r²SCAN gives PtAs₂ (space group #58) a Fermi-level DOS including spin-orbit effects of 0.09 per eV per atom.
r2SCAN shifted to the HSE06 gap gives Ac₂Pu₂O₇ (space group #227) an absorption threshold for vertical transitions at α = 10 μm⁻¹ of 3.60 eV, an α_direct at λ = 589 nm of 0.00 per μm and a η_max of an ideal 0.5 μm thick solar cell (direct transitions only) of 2.4 %.
r2SCAN+rVV10 predicts that Fr₅RbH₆ (space group #12) has a m* of holes at 3° from the a-axis of 0.66 m_0, a hole effective mass at 3° from the c* axis of 0.70 m_0 and a hole eff. mass (b direction) of 0.72 m_0.
r2SCAN shifted to the HSE06 gap predicts that AgZr₂(PO₄)₃ (space group #167) has an absorption threshold for vertical transitions at α = 1 μm⁻¹ of 5.94 eV, a calculated absorption threshold measured from the band-gap energy of 0.13 eV, an absorption threshold for vertical transitions at α = 10 μm⁻¹ of 6.67 eV, an α_direct at λ = 589 nm of 0.00 per μm and a η_max of an ideal 0.5 μm thick solar cell (direct transitions only) of 0.0 %.
r2SCAN+rVV10 gives CuAs₇PS₇Br (space group #14) a calculated smallest direct band-gap energy Eg,dir of 2.05 eV.
r²SCAN predicts that MgPt₂Au (space group #123) has a shortest Mg–Pt distance of 2.82 Å and a shortest Pt–Au distance of 2.82 Å.
r²SCAN gives NiRh₃Ir (space group #2) a magnetisation μ0M of 0.26 T and a spin polarization at the Fermi level of -8 %.
r²SCAN gives Ca₃Pt₈In (space group #160) a Re εr at 633 nm wavelength of -2.6 and an imaginary part of the relative permittivity at 633 nm of 21.
r2SCAN+rVV10 gives AgBiSn₂Te₄ (space group #10) an optical absorption per unit volume of a small spherical particle in water between 400 and 700 nm of 10 μm²/μm³ and an optical absorption per unit volume of a small spherical particle in water between 700 and 1350 nm of 2.7 μm²/μm³.
r²SCAN gives ZrTiNi₂ (space group #11) an ε″ (interband, 3 eV) of 19 and an ε″ (interband, 5 eV) of 9.3.
r²SCAN predicts that RhAuIn₂ (space group #123) has a hyperbolic bandwidth of 0.00 eV and an average interband dielectric loss factor ε″ over the 800–2500 nm band of 30.
r²SCAN gives Tm₄Ir₇Ge₆ (space group #229) an ε″ (interband, 0.5 eV) of 20, an ε″ (interband, 0.75 eV) of 11, an ε″ (interband, 1 eV) of 11, an ε″ (interband, 1.25 eV) of 8.5, an ε″ (interband, 1.5 eV) of 11 and an ε″ (interband, 2 eV) of 16.
r²SCAN gives Pt₂CuZn₆ (space group #12) a Pt 5d orbital occupancy per atom of 9.4, an EF-referenced center of mass of the occupied Pt 5d partial DOS of -3.69 eV, a Cu 3d orbital occupancy per atom of 9.8, an EF-referenced center of mass of the occupied Cu 3d partial DOS of -3.13 eV, a Zn 3d orbital occupancy per atom of 10 and an EF-referenced center of mass of the occupied Zn 3d partial DOS of -7.78 eV.
r²SCAN predicts that Chevrel-phase CeMo6Se8 (space group R-3) has a bare plasma frequency ωpl of 0.99 eV, a root-mean-square Fermi velocity of 1.16 ×10⁵ m/s, an interconnect figure of merit ρλ of 64.3 ×10⁻¹⁶ Ω m², a smallest intraband plasma frequency of 0.81 eV, a largest principal plasma frequency of 1.27 eV and a ρ0λ along the best axis of 41.5 ×10⁻¹⁶ Ω m².
r²SCAN predicts that CaLaCuGa (space group #216) has a La 5d orbital occupancy per atom of 2.5, an EF-referenced center of mass of the occupied La 5d partial DOS of -1.75 eV, a La 4f orbital occupancy per atom of 0.2, an EF-referenced center of mass of the occupied La 4f partial DOS of -1.06 eV, a Cu 3d orbital occupancy per atom of 9.8 and an EF-referenced center of mass of the occupied Cu 3d partial DOS of -2.62 eV.
r²SCAN gives Hf₆RuAl₂ (space group #189) an ε″ (interband, 0.5 eV) of 68, an ε″ (interband, 0.75 eV) of 42, an ε″ (interband, 1 eV) of 30, an ε″ (interband, 1.25 eV) of 25, an ε″ (interband, 1.5 eV) of 22 and an ε″ (interband, 2 eV) of 16.
r2SCAN+U+rVV10 gives BaCrSn2F8 (space group P-1) a critical temperature for antiferromagnetic order of 3.8 K, a T_ord (mean field) of 7.4 K, a Curie–Weiss temperature of -1.4 K, a magnon band width of 1.3 meV, a maximum magnon velocity of 0.44 km/s and a min. magnon speed of 0.09 km/s.
r²SCAN predicts that Mn₅Pd₆Ag (space group #71) has a maximum spin moment within an atomic sphere of 4.18 μ_B.
r2SCAN+U predicts that CrV₂O₅ (space group #9) has a band gap pressure coefficient of -6.9 meV/GPa, a calculated volumetric deformation potential of the energy gap of 1.48 eV, a calculated derivative of the smallest direct gap with respect to ln V of 1.42 eV, a d(log moment)/d(log volume) of 0.22 and a bulk modulus of elasticity of 214 GPa.
r2SCAN+U predicts that AgCoRuF₆ (space group #163) has an electron DOS effective mass of 11 m_0, an effective density of states at the conduction band edge at room temperature of 8.8e+20 cm⁻³, a ΔE to next CB (same spin) of 1.33 eV, a hole effective mass mp* of 22 m_0, a density-of-states mass md* for holes of 20 m_0 and an effective DOS Nv (T = 300 K) of 2.2e+21 cm⁻³.
r²SCAN gives LaYAg4 (space group Cmmm) a reflectivity at 450 nm of 51 %, a reflectivity at 550 nm of 57 %, a reflectivity at 633 nm of 55 % and a reflectivity at 650 nm of 54 %.
r²SCAN predicts that VPd₅Ag₂ (space group #139) has a d(log moment)/d(log volume) of 1.50 and a bulk modulus of elasticity of 156 GPa.
r²SCAN predicts that Sr₂PtHfO₆ (space group #225) has a band gap pressure coefficient of 27.1 meV/GPa, a calculated volumetric deformation potential of the energy gap of -5.01 eV, a calculated derivative of the smallest direct gap with respect to ln V of -5.03 eV and a bulk modulus of elasticity of 185 GPa.
r²SCAN gives CeTa₄O₁₂ (space group #139) a mean Bader basin volume V_Bader of Ce of 14.7 Å³, a mean Bader basin volume V_Bader of Ta of 9.1 Å³ and a mean Bader basin volume V_Bader of O of 14.7 Å³.
r²SCAN predicts that Mg4Au2Ga5 (space group P2/m) has a second-order elastic constant C11 of 132 GPa, a second-order elastic constant C12 of 46.7 GPa, a second-order elastic constant C13 of 62.9 GPa, a second-order elastic constant C22 of 78.4 GPa, a second-order elastic constant C23 of 38.0 GPa and a second-order elastic constant C33 of 132 GPa.
r2SCAN+rVV10 predicts that Cs₂Yb₂AsP (space group #99) has an E_f of -1.0 eV atom⁻¹.
r²SCAN predicts that La₂C₂F (space group #15) has a modulus of rigidity (G) of 27.1 GPa, a Young modulus of 70.6 GPa, a Poisson's ratio of 0.30, a ρ_calc of 5.54 g/cm^3, a bulk modulus of elasticity of 55.5 GPa and a universal anisotropy factor AU of 0.68.
r2SCAN shifted to the HSE06 gap+SOC gives Rb₃Pb₂Br₃Cl₄ (space group #44) a n(0) of 1.93, an electronic dielectric constant of 3.73, a n(589 nm) of 2.17, a long-wavelength birefringence of 0.145, a refractive-index anisotropy at 589 nm of 0.364 and an absorption threshold for vertical transitions at α = 1 μm⁻¹ of 2.18 eV.
r²SCAN gives EuCO₂Cl (space group #12) a magnetic moment of 1.4 Bohr magnetons per atom.
r²SCAN gives RbTlUO4 (space group I4mm) a hole effective mass in the ab plane of 3.7 m_0 and a c-axis hole mass mh,c of 1.8 m_0.
r2SCAN+rVV10 predicts that Ag2VSe4 (space group P-42m) has a CIELAB lightness L* of 59, a color coordinate a* of 1, a b* coordinate in CIELAB colour space of 3 and a C* (CIELAB color) of 3.
r²SCAN gives Mo₃Sb₇ (space group #229) an ε″ (interband, 0.5 eV) of 22, an ε″ (interband, 0.75 eV) of 8.9, an ε″ (interband, 1 eV) of 6.3, an ε″ (interband, 1.25 eV) of 9.1, an ε″ (interband, 1.5 eV) of 7.4 and an ε″ (interband, 2 eV) of 20.